{"compound": "ordered InSb0.25As0.75", "space_group": "P-43m, no. 215", "method": "GGA-PBEsol", "formation energy per atom [eV/atom]": -0.15}